DFT results

We ran PBEsol on r2SCAN+rVV10 geometries on a short-circuited Al(111)/wurtzite Al₀.₆₇Sc₀.₃₃N(0001)/Al(111) capacitor (8 cation planes thick, ordered alloy with zigzag chains of the rarer cation, fcc Al strained to fit the film, abrupt single-domain model, with 1 N added for each outermost cation at its top interface, polarized away from the top interface) (remark: not checked against measurements; an electrode reconstructed; an electrode reconstructed in the reference capacitor; includes any change in the interface's reconstruction) and found that its energy change on adding nitrogen to the stoichiometric interface from N₂ at 0 K, no correction applied is -2.57 eV per N added.
When a shorted metal-ferroelectric-metal structure of Pca2_1 Hf₀.₅Zr₀.₅O₂(111) with Ru(0001) as top and bottom electrodes (6 cation layers, ordered alloy, hcp Ru strained to match the film, abrupt interfaces, single domain, P referenced to cubic fluorite, 1/2 extra N per outermost cation at the top interface, P pointing away from that interface) is calculated with PBEsol with a finer k-mesh on r2SCAN+rVV10 geometries (remark: not checked against measurements; includes any change in the interface's reconstruction), the energy change on adding nitrogen to the stoichiometric interface from N₂ at 0 K, no correction applied is -0.48 eV per N added.